ZrSSe, sheet / GGA-PBE / ionization potential: 5.84 eV
(0 1 0) LiSrSb surface (#62), d_slab = 9.5 Å / DFT-LDA / ionization potential: 3.27 eV